r²SCAN+rVV10 gives C₂₀H₂₅NO₄ (#1) a me* of 5.40 m0.
r²SCAN+rVV10 shifted to the HSE06 gap predicts that K3CeHo2S6 (C2/m) has a refractive index n for 589 nm light polarised normal to (001) of 1.99, an index of refraction for a-polarized light (589 nm) of 2.09 and a refractive index nb at 589 nm of 2.09.
r²SCAN gives Sc₃CuAu₂In₃ (#189) an orbital-resolved DOS at EF for Sc 3d (eV⁻¹ per Sc atom) of 0.39, an orbital-resolved DOS at EF for Cu 3d (eV⁻¹ per Cu atom) of 0.040, an orbital-resolved DOS at EF for Au 5d (eV⁻¹ per Au atom) of 0.046, an orbital-resolved DOS at EF for In 5s (eV⁻¹ per In atom) of 0.023 and an orbital-resolved DOS at EF for In 5p (eV⁻¹ per In atom) of 0.13.
r²SCAN predicts that Sc₂PtAl (#25) has an interband imaginary permittivity ε″ at 0.5 eV of 32, an interband imaginary permittivity ε″ at 0.75 eV of 45, an interband imaginary permittivity ε″ at 1 eV of 20, an interband imaginary permittivity ε″ at 1.25 eV of 19, an interband imaginary permittivity ε″ at 1.5 eV of 19 and an interband imaginary permittivity ε″ at 2 eV of 17.
r²SCAN+rVV10 predicts that K₈AuI₃Br₄ (#166) has a cell volume per atom of 38.0 Å³ per atom.
r²SCAN+rVV10 gives Rb3SrCe2S6 (C2/m) an average atomic basin volume of rubidium from Bader analysis of 28.3 Å3, an average atomic basin volume of strontium from Bader analysis of 19.0 Å3, an average atomic basin volume of cerium from Bader analysis of 19.6 Å3 and an average atomic basin volume of sulfur from Bader analysis of 34.8 Å3.
r²SCAN predicts that ScMg₆Zn₆ (#71) has a scandium electric field gradient (Vzz) of 1.07 ×10²¹ V/m², a Sc quadrupolar asymmetry parameter ηQ of 0.14, a Sc quadrupolar coupling magnitude of 5.70 MHz and a highest Sc NQR frequency of 1.22 MHz.
r²SCAN predicts that VNiAs (Pnma) has a stiffness coefficient c11 of 238 GPa, a stiffness coefficient c12 of 101 GPa, a stiffness coefficient c13 of 92.8 GPa, a stiffness coefficient c22 of 232 GPa, a stiffness coefficient c23 of 125 GPa and a stiffness coefficient c33 of 279 GPa.
r²SCAN+rVV10 predicts that C₄H₆AgN₃ (#122) has a distance between the nearest carbon and hydrogen atoms of 1.09 Å, a distance between the nearest carbon and nitrogen atoms of 1.33 Å and a distance between the nearest silver and nitrogen atoms of 2.15 Å.
r²SCAN+U gives SrGaWO5 (C2/c) an average atomic basin volume of strontium from Bader analysis of 17.0 Å3, an average atomic basin volume of gallium from Bader analysis of 9.0 Å3, an average atomic basin volume of tungsten from Bader analysis of 9.6 Å3 and an average atomic basin volume of oxygen from Bader analysis of 14.6 Å3.
r²SCAN+rVV10 predicts that La₈Ir₃AuTe₄ (#166) has a computed electronic band gap of 0.00 eV.
r²SCAN predicts that BaCuSi (P213) has a bulk modulus K of 55 GPa.